Computed values

With DFT (PBE), we obtain for ZrMoN2 (R-3m) (+4.5% uniaxial strain along [1-100], other dimensions held) an average distance from each atom to its closest neighbor of 2.247 Å, a min. Zr–1NN distance of 2.254 Å and a longest center-to-vertex distance in the Zr coordination polyhedron of 2.307 Å.

Calculations on PdPtSn2 (Pmn21, orthorhombic) ([010], [100] shear strain component = +1.5%) with DFT (PBEsol) yield an average distance from each atom to its closest neighbor of 2.659 Å, a min. Pd–1NN distance of 2.654 Å and a longest center-to-vertex distance in the Pd coordination polyhedron of 3.157 Å.

Calculations on Zn3Al2Ge3N8 (Pm, monoclinic) (ε = -2.4% along [100], all other strain components zero) with DFT (PBEsol) yield an average distance from each atom to its closest neighbor of 1.843 Å, a min. Ge–1NN distance of 1.757 Å and a longest center-to-vertex distance in the Ge coordination polyhedron of 1.960 Å.

Calculations on AgAu2In3 (P3m1) (on the lattice of CuAu2In3) with DFT (PBEsol) yield an average distance from each atom to its closest neighbor of 2.762 Å and a mean distance between the silver site and the 6 closest atoms of 2.763 Å.